With hybrid DFT (HSE06), we obtain for GaAlBN3 (P3m1, no. 156) (at 7.5 GPa) a theoretical E_g (direct) of 4.959 eV.
With DFT (PBEsol), we obtain for Ti2Si3C5 (R3m, no. 160) (+1.2% biaxial strain in the (0001) plane) a theoretical electronic band gap of 1.01 eV.
Calculations on alpha-Ti with DFT (r2SCAN) yield a Debye temperature Θ_D from the average sound velocity of 451.8 K. Experiment gives it a Debye temperature of 420 K (low-temperature value).
Calculations on In2GaAlO6 (R3, no. 146) (+1.6% biaxial strain in the (0001) plane) with DFT (PBE) yield a mean atomic volume of 11.5 Å^3/atom.
With MACE-MPA-0 (machine-learned potential), we obtain for Zr2FePt3 (R-3m, no. 166) (+1.8% shear strain between [0001] and [1-100]) an energy relative to the unstrained structure of 1.141 meV atom⁻¹ and a stress in shear of 1.193 GPa.
With PBE+U, we obtain for NaFe5O8 (R-3m) an E_f of -1.71 eV/atom.
Calculations on In2PAs (R3m) with DFT (PBEsol) yield an E_f of -0.21 eV/atom.
Calculations on MgCo2O4 (Pmmn, no. 59) (-1.2% biaxial strain in the (100) plane) with DFT (PBE) yield an energy relative to the unstrained structure of 3.088 meV atom⁻¹ and a ⟨σ_∥⟩ (tension positive) of -4.192 GPa.